First-principles data

1. Mo (Im-3m), free-standing 1.18 nm thick (111) film, 13 atomic layers, with 5.8 H atoms/nm² adsorbed in an ordered layer on the top face, 300 K, current along [10-1], by projection on atomic spheres: r²SCAN proportion of the total ballistic conductance G_bal in atomic plane 12, counting from the top 5.2 %, proportion of the total ballistic conductance G_bal in atomic plane 13, counting from the top 12.3 %
2. IrAl3 (P6_3/mmc, no. 194), freestanding 1.93-nm-thick (0001)-oriented thin film, film of 15 atomic layers, two Al-terminated surfaces cut 1.32 Å above the underlying Al/Ir layer, conduction along [11-20] at 300 K, site-projected using atomic spheres: r²SCAN (remark: magnetic here, unlike the bulk, perhaps spuriously) G_layer/G_total (ballistic, layer 7 from the top, Al) 0.8 %, relative contribution of atomic layer 8 from the top (aluminum and iridium) to the ballistic conductance 12.0 %
3. TiSi2 (Fddd), free-standing 0.62 nm thick (010) film, with a the shortest axis and c the longest, 9 atomic layers, both faces Si-terminated and cut 0.72 Å above the next Ti layer, with 4.9 F atoms/nm² adsorbed in an ordered layer on the top face, 300 K, current along [100], by projection on atomic spheres: r²SCAN relative contribution of adsorbed fluorine to the ballistic conductance 1.1 %, G_layer/G_total (ballistic, layer 1 from the top, Si) 3.2 %, G_layer/G_total (ballistic, layer 2 from the top, Ti) 20.9 %, G_layer/G_total (ballistic, layer 3 from the top, Si) 2.8 %, G_layer/G_total (ballistic, layer 4 from the top, Si) 1.3 %, G_layer/G_total (ballistic, layer 5 from the top, Ti) 29.7 %
4. NiSi (Pnma, no. 62), freestanding 3-nm-thick (010)-oriented thin film, 18 atomic layers thick, top surface covered by an ordered nitrogen overlayer at 3.5 atoms nm⁻², T = 300 K, current ∥ [100], from atomic-sphere projections: r²SCAN relative contribution of atomic layer 12 from the top (nickel and silicon) to the ballistic conductance 5.7 %, relative contribution of atomic layer 13 from the top (nickel and silicon) to the ballistic conductance 5.6 %, relative contribution of atomic layer 14 from the top (nickel and silicon) to the ballistic conductance 5.4 %, relative contribution of atomic layer 15 from the top (nickel and silicon) to the ballistic conductance 5.4 %, relative contribution of atomic layer 16 from the top (nickel and silicon) to the ballistic conductance 5.4 %, relative contribution of atomic layer 17 from the top (nickel and silicon) to the ballistic conductance 5.6 %
5. PdSi (Pnma, no. 62), freestanding 1.12-nm-thick (100)-oriented thin film, atomic layers: 16, termination: Si on Pd (both surfaces), as-cut outer layer spacing: 0.97 Å, temperature: 300 K, current direction: [010], projection: atomic spheres: r²SCAN G_layer/G_total (ballistic, layer 7 from the top, Pd) 7.4 %, G_layer/G_total (ballistic, layer 8 from the top, Si) 2.5 %
6. TiAl (P4/mmm), free-standing 1.83 nm thick (110) film, indices of the four-atom cell, 13 atomic layers, both faces Al-terminated, 300 K, current along [1-10], by projection on atomic spheres: r²SCAN (remark: magnetic here, unlike the bulk, perhaps spuriously; functionals differ widely on its moments) G_layer/G_total (ballistic, layer 7 from the top, Al) 0.9 %, G_layer/G_total (ballistic, layer 8 from the top, Ti) 16.6 %, G_layer/G_total (ballistic, layer 9 from the top, Al) 0.9 %, G_layer/G_total (ballistic, layer 10 from the top, Ti) 12.9 %, G_layer/G_total (ballistic, layer 11 from the top, Al) 0.8 %, G_layer/G_total (ballistic, layer 12 from the top, Ti) 16.7 %
7. AlRh (Pm-3m, no. 221), freestanding 1.8-nm-thick (111)-oriented thin film, conduction along [10-1] at 300 K, decomposed by atomic-sphere projection, 21 layers of atoms, each face ending in aluminum: r²SCAN G_layer/G_total (ballistic, layer 11 from the top, Al) 0.5 %
8. HfAl3 (I4/mmm, no. 139), unsupported nanowire of diameter 0.94 nm with its axis along [001], made, D022, 36 atoms/period, Al27Hf9, 300 K, longitudinal current, site-resolved by projection onto spheres around each atom: r²SCAN (remark: partly reconstructed from the ideal cut; a lower structure may have been missed; very sensitive to the Fermi level) proportion of the total ballistic conductance G_bal on atoms with reduced coordination 80.0 %
9. Al3Ru2 (I4/mmm, no. 139), freestanding 2.86-nm-thick (001)-oriented thin film, atomic layers: 20, termination: Al on Ru (both surfaces), as-cut outer layer spacing: 1.26 Å, temperature: 300 K, current direction: [010], projection: atomic spheres: r²SCAN G_layer/G_total (ballistic, layer 1 from the top, Al) 0.9 %, G_layer/G_total (ballistic, layer 2 from the top, Ru) 11.3 %, G_layer/G_total (ballistic, layer 3 from the top, Al) 0.5 %, G_layer/G_total (ballistic, layer 4 from the top, Ru) 9.2 %, G_layer/G_total (ballistic, layer 5 from the top, Al) 1.2 %, G_layer/G_total (ballistic, layer 6 from the top, Al) 0.9 %
10. TaP (I4_1md, no. 109), freestanding 2.85-nm-thick (001)-oriented thin film, asymmetric slab of 20 atomic layers, Ta-terminated top surface, T = 300 K, transport along the higher-conductance in-plane <100> direction, projected onto atomic spheres: r²SCAN (remark: magnetic here, unlike the bulk, perhaps spuriously; functionals differ widely on its moments) G_layer/G_total (ballistic, layer 13 from the top, Ta) 4.5 %, G_layer/G_total (ballistic, layer 14 from the top, P) 0.6 %, G_layer/G_total (ballistic, layer 15 from the top, Ta) 5.1 %, G_layer/G_total (ballistic, layer 16 from the top, P) 1.2 %, G_layer/G_total (ballistic, layer 17 from the top, Ta) 7.7 %, G_layer/G_total (ballistic, layer 18 from the top, P) 1.5 %
11. AlMo3 (Pm-3n, no. 223), freestanding 0.61-nm-thick (110)-oriented thin film, atomic layers: 7, termination: Mo on Al (both surfaces), as-cut outer layer spacing: 0.87 Å, temperature: 300 K, current direction: [001], projection: atomic spheres: r²SCAN (remark: magnetic here, unlike the bulk, perhaps spuriously; functionals differ widely on its moments) G_layer/G_total (ballistic, layer 7 from the top, Mo) 25.3 %
12. Co (P6_3/mmc, no. 194), freestanding 1.19-nm-thick (0001)-oriented thin film, 6 atomic layers thick, top surface covered by an ordered oxygen overlayer at 9.6 atoms nm⁻², T = 300 K, current ∥ [11-20], from atomic-sphere projections: GGA-PBEsol relative contribution of adsorbed oxygen to the ballistic conductance 2.1 %, proportion of the total ballistic conductance G_bal in atomic plane 1, counting from the top 18.3 %, proportion of the total ballistic conductance G_bal in atomic plane 2, counting from the top 13.5 %, proportion of the total ballistic conductance G_bal in atomic plane 3, counting from the top 15.2 %, proportion of the total ballistic conductance G_bal in atomic plane 4, counting from the top 17.6 %, proportion of the total ballistic conductance G_bal in atomic plane 5, counting from the top 14.4 %
13. AlOs (Pm-3m, no. 221), freestanding 3.03-nm-thick (111)-oriented thin film, conduction along [10-1] at 300 K, decomposed by atomic-sphere projection, 35 layers of atoms, each face ending in aluminum: r²SCAN G_layer/G_total (ballistic, layer 31 from the top, Al) 0.1 %, G_layer/G_total (ballistic, layer 32 from the top, Os) 5.4 %, G_layer/G_total (ballistic, layer 33 from the top, Al) 0.2 %, G_layer/G_total (ballistic, layer 34 from the top, Os) 6.5 %, G_layer/G_total (ballistic, layer 35 from the top, Al) 0.7 %
14. Al2Cu (I4/mcm, no. 140), freestanding 3.11-nm-thick (110)-oriented thin film, ordered nitrogen adsorption at 4.9 atoms/nm² on the upper face of a slab of 29 atomic planes, each side ending in Al initially 1.35 Å from the Al plane beneath, conduction along [001] at 300 K, decomposed by atomic-sphere weights: r²SCAN G_layer/G_total (ballistic, layer 6 from the top, Al) 1.4 %, G_layer/G_total (ballistic, layer 7 from the top, Cu) 7.3 %, G_layer/G_total (ballistic, layer 8 from the top, Al) 1.6 %, G_layer/G_total (ballistic, layer 9 from the top, Al) 3.3 %, G_layer/G_total (ballistic, layer 10 from the top, Al) 1.5 %, G_layer/G_total (ballistic, layer 11 from the top, Cu) 7.9 %
15. Ta2N (P-3m1), free-standing 1.15 nm diameter [2-1-10] nanowire, 24 atoms per repeat, as Ta16N8, 300 K, current along the wire, by projection on atomic spheres: r²SCAN (remark: magnetic here, unlike the bulk, perhaps spuriously) proportion of the total ballistic conductance G_bal on atoms with reduced coordination 34.0 %
16. Ti (P6_3/mmc, no. 194), freestanding 1.78-nm-thick (10-11)-oriented thin film, 16-atomic-layer slab, both surfaces Ti-terminated and cut 0.37 Å above the next layer, T = 300 K, transport along [1-210], projected onto atomic spheres: r²SCAN (remark: magnetic here, unlike the bulk, perhaps spuriously; functionals differ widely on its moments) proportion of the total ballistic conductance G_bal in atomic plane 1, counting from the top 5.2 %, proportion of the total ballistic conductance G_bal in atomic plane 2, counting from the top 7.0 %, proportion of the total ballistic conductance G_bal in atomic plane 3, counting from the top 5.2 %, proportion of the total ballistic conductance G_bal in atomic plane 4, counting from the top 5.4 %, proportion of the total ballistic conductance G_bal in atomic plane 5, counting from the top 6.6 %, proportion of the total ballistic conductance G_bal in atomic plane 6, counting from the top 6.7 %